Calculated properties

Formula & Space group & Case & Method & Calculated widest band gap in the vicinity of the Fermi level [eV] & Calculated energy separation between the highest filled and lowest empty states [eV] \\
\hline
orthorhombic Ca2BN2F & #62 & Si on the B site, 1 out of 8 & r2SCAN & 1.348 & 1.348 \\